Simulation summary

With HSE06 on r2SCAN+rVV10 geometries, we obtain for Dy-doped layered hexagonal GaN (33.3% of cation sites, layers held flat) (cell and ions relaxed to zero stress, single Ga32Dy16N48 SQS cell) (remark: this method missed its lab check; 4f levels left out) a calculated band gap (counting any defect levels) of 2.18 eV.
With HSE06 on r2SCAN+rVV10 geometries, we obtain for Sr-doped monoclinic ZrO2 (P21/c) with Sr on 3.12% of cation sites and charge-compensating vacancies on 1.56% of O sites (ε_xx = ε_yy = +3% referred to the polar phase's (001) plane, this phase's own lowest-energy orientation, one SQS realization, Zr31SrO63) (remark: not checked against measurements) a calculated band gap (counting any defect levels) of 5.24 eV.
Calculations on an antiparallel two-layer stack with the lower GaSe layer on AbbA sites and the upper HfSe2 layer on CbA sites (atomic planes listed from the bottom, A/B/C for anions, layers strained to share one in-plane unit cell) with rev-vdW-DF2 with spin-orbit coupling (remark: not checked against measurements) yield a calculated band gap of 0.38 eV.
With r²SCAN, we obtain for tetragonal (P42/nmc) ZrO2 with La on 6.25% of the cation sites and W on 3.12% of the cation sites (stress-free, one quasi-random Zr29La2WO64 cell) (remark: not checked against measurements) a calculated band gap (counting any defect levels) of 3.44 eV.
Calculations on HfO2 (polar orthorhombic, Pca2_1) co-doped with Al on 12.5% and Ti on 6.25% of cation sites, with charge-compensating vacancies on 3.12% of the O sublattice (zero pressure, single Hf26Al4Ti2O62 SQS realization, uniform (no nucleation or domain walls) switching via Pbcm with through-plane O displacement past the cations) with HSE06 on r2SCAN+rVV10 geometries (remark: the polar phase is strongly distorted) yield a calculated band gap (at the transition state) of 4.50 eV.
With HSE06, we obtain for polar orthorhombic (Pca21) ZrO2 with Mg on 3.12% of the cation sites and Mo on 3.12% of the cation sites (stress-free, one quasi-random Zr30MgMoO64 cell) (remark: not checked against measurements) a calculated band gap (counting any defect levels) of 3.41 eV.
With HSE06 on r2SCAN+rVV10 geometries, we obtain for wurtzite AlN with 4.17% Ca and 4.17% Hf on the cation sublattice (cell and ions relaxed to zero stress, single Al44Ca2Hf2N48 SQS cell) (remark: this method missed its lab check) a calculated band gap (counting any defect levels) of 4.84 eV.
With LDA, we obtain for antipolar orthorhombic (Pbca) ZrO2 with Al on 18.8% of the cation sites and compensating vacancies on 4.69% of the O sites (stress-free, one quasi-random Zr26Al6O61 cell) (remark: not checked against measurements) a calculated band gap (counting any defect levels) of 3.57 eV.
With HSE06 on r2SCAN+rVV10 geometries, we obtain for wurtzite AlN carrying Hf on the cation sublattice at 4.17% site occupancy and C on the anion sublattice at 4.17% site occupancy (unstressed, one Al46Hf2C2N46 SQS, uniform polarity inversion across the flat-layer hexagonal state) a calculated band gap (at the transition state) of 4.34 eV.
With HSE06 on r2SCAN+rVV10 geometries, we obtain for polar Pca2₁ Hf0.5Zr0.5O2 containing Al on 6.25% of cation sites together with compensating O-site vacancies on 1.56% of O sites (biaxially strained (-1%) (001) film, single Hf15Zr15Al2O63 SQS, coherent polarization reversal, O-crossing path through Pbcm (cation planes traversed)) a calculated band gap (at the transition state) of 4.90 eV.
With HSE06 on r2SCAN+rVV10 geometries, we obtain for an (010)-oriented 180° domain boundary in polar orthorhombic HfO2, space group Pca2_1 (with the tetragonal pattern reversed and the polar layers in register, which is locally Pbca, strained across the polar axis by 0% along a and +1.5% along b) (remark: not checked against measurements) a calculated band gap (of a single domain, on the supercell's k-mesh) of 6.09 eV, a calculated band gap (with the walls, on the supercell's k-mesh) of 5.99 eV, a valence band edge relative to a single domain's of -0.01 eV and a conduction band edge relative to a single domain's of -0.11 eV.
With LDA, we obtain for polar Pca2₁ HfO2 containing Y on 6.25% of cation sites together with compensating O-site vacancies on 1.56% of O sites (cell and ions relaxed to zero stress, single Hf30Y2O63 SQS cell) (remark: not checked against measurements) a calculated band gap (counting any defect levels) of 3.38 eV.
With LDA, we obtain for layered hexagonal (held flat) Al0.75Sc0.25N with Ga on 25% of the cation sites (stress-free, one quasi-random Al24Sc12Ga12N48 cell) (remark: the same calculation in HSE06 missed its lab check) a calculated band gap (counting any defect levels) of 1.92 eV.
With HSE06 on r2SCAN+rVV10 geometries, we obtain for wurtzite AlN with 16.7% Gd on the cation sublattice ((0001) thin film, 0% epitaxial strain, one Al40Gd8N48 SQS supercell, lowest unconstrained path found for ferroelectric switching of 48 f.u.) (remark: 4f levels left out) a calculated band gap (at the transition state) of 4.03 eV.
With HSE06 on r2SCAN+rVV10 geometries, we obtain for calcium and tantalum co-doped tetragonal-phase ZrO2 (P42/nmc), at 3.12% and 6.25% of cation sites, respectively (cell and ions relaxed to zero stress, single Zr29Ta2CaO64 SQS cell) (remark: not checked against measurements) a calculated band gap (counting any defect levels) of 5.54 eV.
Calculations on o-HfO2 (Pca21) with 12.5 cation % Al filled layer by layer into adjacent cation planes stacked along [001] and compensating vacancies at 3.12% of the O positions (zero stress, Hf28Al4O62 supercell, homogeneous switching with the polar and spacer layers exchanging roles) with HSE06 on r2SCAN+rVV10 geometries yield a calculated band gap (at the transition state) of 5.66 eV.
Calculations on wurtzite AlN with La on 16.7% of the cation sites, with the dopants filling adjacent basal planes in turn (stress-free, Al40La8N48 cell) with LDA (remark: the same calculation in HSE06 missed its lab check) yield a calculated band gap (counting any defect levels) of 1.53 eV.
Calculations on wurtzite AlN with Mg on 12.5% of the cation sites and Si on 12.5% of the cation sites (stress-free, one quasi-random Al36Mg6Si6N48 cell) with HSE06 on r2SCAN+rVV10 geometries (remark: this method missed its lab check) yield a calculated band gap (counting any defect levels) of 4.40 eV.
Calculations on Sr-doped, O-deficient tetragonal ZrO2 (P42/nmc) with Sr on 6.25% of cation sites and compensating vacancies on 3.12% of O sites (cell and ions relaxed to zero stress, single Zr30Sr2O62 SQS cell) with HSE06 on r2SCAN+rVV10 geometries (remark: not checked against measurements) yield a calculated band gap (counting any defect levels) of 5.68 eV.
With r²SCAN, we obtain for wurtzite GaN with 8.33% Zn and 8.33% Zr on the cation sublattice (cell and ions relaxed to zero stress, single Ga40Zn4Zr4N48 SQS cell) (remark: the same calculation in HSE06 missed its lab check) a calculated band gap (counting any defect levels) of 2.05 eV.
Calculations on wurtzite AlN with 33.3% Y on the cation sublattice ((0001) thin film under +3% biaxial strain, one quasirandom Al32Y16N48 supercell) with r²SCAN (remark: the same calculation in HSE06 missed its lab check) yield a calculated band gap (counting any defect levels) of 2.95 eV.
Calculations on a (001) superlattice of anatase TiO2 and SnO2 (3 and 1 cation planes in turn, stress-free, space group P-4m2) with HSE06 on r2SCAN+rVV10 geometries (remark: not checked against measurements) yield a calculated band gap of 3.69 eV.
With PBEsol, we obtain for Ga-substituted rutile TiO2 (8-f.u. supercell, 2 Ga_Ti, 1 oxygen vacancy) (lowest-energy configuration found, (110) film coherently strained to MoO2, space group P1) (remark: not checked against measurements; for one orientation of the dopants) a calculated band gap of 2.33 eV.
With HSE06 on r2SCAN+rVV10 geometries, we obtain for nonpolar orthorhombic Pbcn HfO2 co-doped with 3.12 cat.% La and 3.12 cat.% Gd and charge-compensated by vacancies on 1.56% of the oxygen sites (cell and ions relaxed to zero stress, single Hf30LaGdO63 SQS cell) (remark: not checked against measurements; 4f levels left out) a calculated band gap (counting any defect levels) of 5.04 eV.